Calculated properties

DFT-HSE06 gives a substitutional iridium impurity at the zirconium site (IrZr) in monoclinic ZrO2 in P2_1/c (charge +2, spin 3/2, about C1 symmetry, nucleus: Zr with 7 O at 2.03 to 2.42 Å, 3.4 Å from the atom with the most spin) (remark: hardly checked against measurements for such a metal; the isotropic part is numerically unsure by about 3 MHz; the isotropic part lacks core polarization) a zirconium-91 principal hyperfine coupling (smallest in magnitude) of -3.47 MHz, an A(⁹¹Zr) principal value (middle in magnitude) of -3.93 MHz and a zirconium-91 principal hyperfine coupling (largest in magnitude) of -5.99 MHz.